compound; space group; system; method; remark; result
BaSrTi2O6 (BST50); I4mm, no. 107; -; DFT-PBEsol; -; mean atomic volume 12 Å3/atom
Zn3S2Te; I-4m2, no. 119; under biaxial strain of -1.5% in the (001) plane; DFT-r2SCAN; -; mean atomic volume 22 Å3/atom
SnNbS3Se; P3m1, no. 156; -; PBE+D3(BJ); -; "crystallographic density Dx 5.107 g/cm^3; average nearest-neighbour interatomic distance 2.543 Å; a 3.533 Å; unit-cell edge length c 11.63 Å; average distance from the Nb site to its 6 nearest neighbors 2.560 Å"
TaTiN2O; Fmmm, no. 69; -; DFT-PBE; -; "density of states within about 0.2 eV of the Fermi energy 0.460 states/eV per atom; spin polarization P close to the Fermi level 87.84 %; maximum local spin moment 0.879 μB"
Ti2SeS; Pmm2, no. 25; -; GFN1-xTB (tight binding); -; "density of states within about 0.2 eV of the Fermi energy 3.092 states/eV per atom; average vF 0.387 10⁵ m/s"
KScTi2O6; P4/mmm; -; SevenNet-l3i5 (machine-learned potential); -; mean atomic volume 12 Å3/atom
CoLiOSe; R3m, no. 160; at 3 GPa; DFT-PBEsol; doubtful; hole conductivity effective mass (directional harmonic mean) 3.125 mₑ
L10 PdNi; P4/mmm, no. 123; [100]–[001] shear strain: +2.4%; MEAM (force field); -; "energy relative to the unstrained structure 2.176 meV per atom; σ_shear 2.213 GPa"